C10H14B2Cl4N2O4Pt (space group P-1) by r2SCAN+rVV10 -> Cl 3p orbital occupancy per atom 5.5, occupied Cl 3p band centre relative to the VBM -2.51 eV